Calculated properties

Formula & Symmetry & Case & Functional & Surface energy [J/m²] \\
\hline
hexagonal MgHfZn4 & P6/mmm & (0001) surface plane, a half-occupied layer of Mg termination above 2 Zn & r²SCAN & 1.16 \\
monoclinic CrTeSe4 & P2/m & (100) surface plane, Se termination above Se and CrTe & r2SCAN+rVV10 & 0.17 \\